PBEsol run on CrPtS2 [R-3m] finished: E_f = -0.50 eV atom⁻¹
PBEsol+SOC run on CrRh5 [Cmmm] finished: density of states within about 0.2 eV of the Fermi energy = 0.965 states/eV per atom, maximum site-projected spin moment = 1.286 μB, largest magnitude of the atomic orbital moment μ_L = 0.013 μB
MACE-MPA-0 (machine-learned potential) run on Al4Ga2SbAs5 [R3] finished: E_f = -0.38 eV atom⁻¹
r²SCAN+rVV10 run on VWS4 [Amm2], cell parameters taken from NbWS4 finished: magnetization M = 0.16 μB/atom
r2SCAN run on RuPtO4 [Cmmm], +1.2% biaxial strain parallel to (001) finished: minimum optical phonon frequency ω_min at the Γ point (imaginary modes negative) = 128.0 cm-1
PET-OMat-S (machine-learned potential) run on Pb3MgS2Se2 [R3m] finished: G_VRH = 25.32 GPa, VRH Young's modulus = 64.90 GPa, elastic modulus C11 = 76.24 GPa, elastic modulus C12 = 33.69 GPa, elastic modulus C13 = 36.94 GPa, elastic modulus C33 = 78.68 GPa
PBEsol run on Cs2KRbCa4Sb4 [I4mm] (remark: doubtful) finished: average electron effective mass = 0.59 mₑ
PBEsol run on Y2SiS [P4/mmm] finished: cell volume per atom = 22.2 A^3/atom
r2SCAN run on CrNi2 [Cmcm] (remark: without LO-TO splitting) finished: ω_max(Γ) = 318 cm-1
PBEsol run on Sr2ZnO3 [Immm] finished: minimum optical phonon frequency ω_min at the Γ point (imaginary modes negative) = -93.48 cm-1
HISS run on Sn2Y2Cu2As3P [Cm] finished: theoretical energy gap = 0.00 eV
LDA run on Cs2TeO4 [I-42m] finished: E_f = -1.54 eV atom⁻¹
PBEsol run on MgIn2HfO6 [R3], -4.5% uniaxial strain along [11-20] finished: E(ε) − E(0) = 14.37 meV atom⁻¹, uniaxial stress (+ tensile, − compressive) = -8.013 GPa
SCAN+rVV10 run on Cu2MgSiTe4 [I-42m] finished: hole effective mass m_h* harmonically averaged over directions = 0.235 mₑ
PET-OMAD-S (machine-learned potential) run on BAl2N3 [Cmc21] finished: E_f = -1.30 eV atom⁻¹
HSE06 run on Cd2ZnSeSTe [Imm2] finished: density = 5.304 g/cc, ⟨d_NN⟩ = 2.564 Å, mean separation ⟨d⟩ between sulfur and its 4 closest neighbors = 2.501 Å, mean separation ⟨d⟩ between selenium and its 4 closest neighbors = 2.580 Å